Calculated properties

Q: What does DFT-PBEsol give for Ru substituting for Hf in Hf2Si (space group I4/mcm) (1 in 16)?
A: The density of states within about 0.4 eV of the Fermi energy is 0.513 states/eV per atom.